First-principles data

harmonic transition-state theory on rev-vdW-DF2 run on *CH3OH → *CH2OH + *H on CH3*-precovered Ru(0001), 5.9 CH3* nm⁻², simulation cell of 1.02 nm² in the surface plane (remark: this method missed its lab check on clean surfaces' barriers; any barrier to entering the layer is left out) finished: common logarithm of the reaction probability per surface collision from the gas phase at 300 °C, layer blocking not included = -6.0
harmonic transition-state theory on RPBE//rev-vdW-DF2 run on formation of Ir(CH2CHCH2)(CO)2* and CO* from Ir(CH2CHCH2)(CO)3* on iridium (111) precovered with CH2CHCH2 at an areal density of 3.1 × 10¹⁴ cm⁻², simulation cell of 1.61 nm² in the surface plane (remark: may be too fast, as any rise to the separated fragments isn't counted) finished: common logarithm of the reaction probability per surface collision from the gas phase at 300 °C, layer blocking not included = -14.1
harmonic transition-state theory on r²SCAN+rVV10//rev-vdW-DF2 run on *HCHO → *HCO + *H on Mo(110) predosed with bromine to 6.2 atoms nm⁻², simulation cell of 1.12 nm² in the surface plane (remark: the same calculation in rev-vdW-DF2 missed its lab check on clean surfaces' barriers; any barrier to entering the layer is left out) finished: common logarithm of the reaction probability per surface collision from the gas phase at 300 °C, layer blocking not included = 0.0